According to DFT (r2SCAN), Rb2PdF3Cl [Amm2, no. 38] has a static dielectric constant of 4.9.
At the DFT-PBEsol level, Y3TiB8 [P6/mmm, no. 191] shows an elastic constant C33 of 348.1 GPa, an elastic constant C44 of 180.8 GPa, a highest zone-centre vibration of the computed cell of 800.3 cm⁻¹, an energy of mixing from YB2 and TiB2 in the P6/mmm structure of 70.78 meV/atom, a Poisson's ratio (Hill average) of 0.144 and a longitudinal speed of sound in a polycrystal of 9.029 km/s.
At the DFT (r2SCAN) level, LiMgP [R-3m, no. 166] shows a volume of 18.1 Å³/atom.
According to DFT-PBEsol, LaInOTe2 [Aem2, no. 39] (remark: doubtful: the gap is so narrow that the bands may be inverted) has a hole mass (harmonic mean over directions) of 0.338 m_e.
At the GW (G₀W₀@HSE06) level, hexagonal Na3Sb [P63/mmc] (at 8 GPa) shows a theoretical smallest direct gap of 2.276 eV. In experiments on Na3Sb (hexagonal, Na3As type, P63/mmc), the band gap is 1.1 eV (n-type).
At the DFT-PBEsol level, Hf3AuAl3Si2 [P-62m, no. 189] shows a lowest optical phonon at the zone centre (negative if imaginary) of 73.95 cm⁻¹, a resistivity from phonons at 300 K (in the basal plane) of 125.3 μΩ cm, a resistivity from phonons at 300 K (along c) of 136.7 μΩ cm, an electron-phonon coupling constant λ of 1.159 and an electrons' mean free path at 300 K of 3.095 nm.
At the AK13 level, CsInTe [P3m1, no. 156] shows a mean electronic relative permittivity of 5.370 and a long-wavelength refractive index (mean over directions) of 2.317.
According to DFT (r2SCAN), HfAg5 [P-62m, no. 189] has a formation energy of 0.05 eV/atom.
According to DFT-PBEsol, ScMoN3 [Ama2, no. 40] (+4.5% biaxial (100) strain at constant perpendicular cell length) (remark: without LO-TO splitting) has a highest zone-center phonon frequency of 871 cm-1.
According to DFT (r2SCAN), Ag2InAlS2Se2 [C2, no. 5] has a lowest optical phonon at the zone centre (negative if imaginary) of 18.28 cm⁻¹.
According to hybrid DFT (HSE06), CdZnSeTe [P3m1, no. 156] (biaxially strained by -1.5% in the (0001) plane) has a strain normal to the (0001) plane of 1.000 %.
According to DFT-PBEsol, Ac4N2O3 [C2/m, no. 12] has a mean distance from the O site to its first shell of neighbours of 2.724 Å.
According to hybrid DFT (HSE06), MgHfN2 [R-3m] has a theoretical smallest direct gap of 3.482 eV.
According to DFT-PBEsol, ordered InP0.8Sb0.2 [I-4, no. 82] has an elastic constant C13 of 47.97 GPa, an elastic constant C33 of 86.88 GPa, an elastic constant C44 of 39.04 GPa, a Poisson's ratio (Hill average) of 0.292, a Vickers hardness (empirical estimate) of 4.443 GPa and a longitudinal speed of sound in a polycrystal of 4.452 km/s.
According to HSE03, TaWSi2 [Amm2, no. 38] has a density of states within about 0.2 eV of the Fermi level of 0.422 states/eV per atom and a mean Fermi velocity of 4.285 10⁵ m/s.
According to DFT-PBEsol, AuAlS2 [C2] has a mean electron effective mass of 0.31 m_e.
According to AM05, TiCoCu [Cmcm, no. 63] (remark: doubtful: it includes the strain energy of another functional's geometry) has a formation energy of -0.27 eV/atom.
According to PET-OMAD-S (machine-learned potential), β1-Cu3Al [Fm-3m, no. 225] (+1% axial strain in the [001] direction) has an energy relative to the unstrained cell of 0.026 meV/atom and a uniaxial stress, positive in tension of 0.056 GPa.
At the PET-OMat-S (machine-learned potential) level, Li2InGaSeTe3 [P1, no. 1] (at a pressure of 6 GPa) shows a volume of 22.6 Å³/atom.
According to N12, Cs2YbCl4 [I4/mmm, no. 139] (at a pressure of 3 GPa) (remark: 4f levels left out) has a theoretical smallest direct gap of 5.833 eV.
At the HSE03 level, In5N2PSbAs [Cm] shows a volume of 22.8 Å³/atom.
At the DFT-PBEsol level, MgPbTi2O6 [Pmm2] shows a shear modulus (Hill average) of 23.96 GPa, a Young's modulus (Hill average) of 64.01 GPa, a Poisson's ratio (Hill average) of 0.336, a longitudinal speed of sound in a polycrystal of 4.179 km/s and a transverse speed of sound in a polycrystal of 2.078 km/s.
At the HSEsol level, indium(III) antimonide [I41/amd, no. 141] (remark: doubtful: it relaxed to a cell whose proportions differ from the given one's by over 8%) shows a theoretical band gap of 0.00 eV. When InSb (zincblende, F-43m) is measured, the band gap is 0.18 eV (298 K).
At the DFT (r2SCAN) level, GdTaSbO [P4/nmm, no. 129] shows a density of states within about 0.2 eV of the Fermi level of 0.541 states/eV per atom, a spin polarisation near the Fermi level of 27.36 % and a largest spin moment on one atom of 6.751 μB.
At the DFT (r2SCAN) level, BaCaZnAs2 [Cmc21, no. 36] shows a mean electron effective mass of 0.31 m_e.
According to DFT-PBEsol, BaCaZr2O6 [Imm2, no. 44] has a lowest optical phonon at the zone centre (negative if imaginary) of -68.39 cm⁻¹, a mean electronic relative permittivity of 4.827 and a long-wavelength refractive index (mean over directions) of 2.197.
According to HSE03, LaSrPdAg [Amm2] has a theoretical band gap of 0.00 eV.
At the MACE-MPA-0 (machine-learned potential) level, C11b HfPd2 shows a lowest optical phonon at the zone centre (negative if imaginary) of 99.94 cm⁻¹.
At the DFT-PBEsol level, RuPtCoNi5 [P4/mmm, no. 123] shows a bulk modulus of 244 GPa.
According to hybrid DFT (HSE06), Al4NP2As [P-4m2] has a mean electron effective mass of 0.23 m_e.
According to DFT-PBEsol, Sr2FeAuO6 [R-3] (remark: not the ground state; without LO-TO splitting) has a highest zone-center phonon frequency of 550 cm-1.
At the DFT (r2SCAN) level, TaRu5 [P4/mmm] shows a density of 13.29 g/cm³, a mean distance to the nearest neighbour of 2.652 Å, a lattice constant a of 2.726 Å, a lattice constant c of 11.54 Å and a mean distance from the Ru site to its 12 nearest neighbours of 2.708 Å.